Simulation summary

At the DFT-PBE level, a sheet of ZrSSe (on the lattice of SnSSe) (remark: doubtful) shows a CBM depth below vacuum of 5.13 eV.
According to DFT (LDA), a sheet of HfSn₃S₈ (isotropic in-plane strain of -1%) has a CBM depth below vacuum of 5.93 eV.
According to DFT-PBE, a sheet of GeSSe (isotropic in-plane strain of +1.5%) (remark: doubtful) has a CBM depth below vacuum of 6.01 eV.
According to rSCAN, a sheet of BiSbSeTe₂ (remark: doubtful) has a CBM depth below vacuum of 4.26 eV.
At the DFT-PBEsol level, a sheet of TlGaS₂ (isotropic in-plane strain of -1%) (remark: doubtful) shows a CBM depth below vacuum of 5.23 eV.
At the PW91 level, a sheet of ordered W₀.₅Mo₀.₅S₂ shows a CBM depth below vacuum of 4.20 eV.
According to PBE+D3(BJ), a sheet of BiSbSe₃ (remark: doubtful) has a CBM depth below vacuum of 4.89 eV.
According to HSE03, a sheet of Sn₂Ge₂SeTe₃ (isotropic in-plane strain of +1.6%) (remark: doubtful) has a CBM depth below vacuum of 3.67 eV.
At the SCAN level, a sheet of MoSe₂ (lattice fixed to that of MoS₂) shows a CBM depth below vacuum of 3.79 eV.
According to DFT-r2SCAN, a sheet of TiS₂ has a CBM depth below vacuum of 5.77 eV.
At the RPBE level, a sheet of Hg₂In₂O₅ shows a CBM depth below vacuum of 7.05 eV.
At the RPBE level, a sheet of ordered SnSe₀.₅Te₀.₅ shows a CBM depth below vacuum of 3.35 eV.
According to DFT-HSE06, a sheet of CrI2 has a CBM depth below vacuum of 3.72 eV.
According to DFT-HSE06, a sheet of MoSeTe (isotropic in-plane strain of +1%) (remark: doubtful) has a CBM depth below vacuum of 4.26 eV.
According to DFT-r2SCAN, a sheet of HfTiS₂Se₂ has a CBM depth below vacuum of 5.46 eV.
At the LAK level, a sheet of ordered GeS₀.₅Se₀.₅ shows a CBM depth below vacuum of 3.29 eV.
At the DFT-PBE level, a sheet of ordered ZrS₁.₅Se₀.₅ shows a CBM depth below vacuum of 5.32 eV.
According to DFT (LDA), a sheet of H₄MgCdO₄ (isotropic in-plane strain of +1%) has a CBM depth below vacuum of 1.89 eV.
At the DFT-r2SCAN level, a sheet of SnSe2 (on the lattice of ZrSe2) shows a CBM depth below vacuum of 5.19 eV.
At the DFT-PBEsol level, a sheet of HfZrP₂Br₂ (lattice fixed to that of HfZrP₂Cl₂) (remark: doubtful) shows a CBM depth below vacuum of 4.58 eV.
At the DFT-PBEsol level, a sheet of InS shows a CBM depth below vacuum of 4.52 eV.
According to r²SCAN+rVV10, a sheet of LaOBiS₂ (isotropic in-plane strain of +1%) has a CBM depth below vacuum of 4.35 eV.
According to DFT-r2SCAN, a sheet of As2Te3 (+4.8% biaxial strain in its plane) has a CBM depth below vacuum of 4.79 eV.
According to PBE0@PBE, a sheet of WS2 has a CBM depth below vacuum of 3.33 eV.
At the DFT-PBEsol level, a sheet of CdI2 shows a CBM depth below vacuum of 3.85 eV.
According to DFT-HSE06, a sheet of ZrHfP2Cl2 (remark: doubtful) has a CBM depth below vacuum of 4.36 eV.
According to rSCAN, a sheet of Pt₃TeS₂Se₃ (isotropic in-plane strain of +1%) has a CBM depth below vacuum of 4.46 eV.
At the DFT-PBEsol level, a sheet of GaCl₃ shows a CBM depth below vacuum of 3.91 eV.
According to DFT-r2SCAN, a sheet of Y₂Se₂Te (remark: doubtful) has a CBM depth below vacuum of 4.70 eV.
At the DFT-r2SCAN level, a sheet of Ge₂PBr (isotropic in-plane strain of +2.4%) shows a CBM depth below vacuum of 4.59 eV.
According to DFT-PBE, a sheet of HfW2S3Se3 (+0.5% biaxial strain in its plane) has a CBM depth below vacuum of 5.32 eV.
At the LAK level, a sheet of MoTe2 shows a CBM depth below vacuum of 3.81 eV.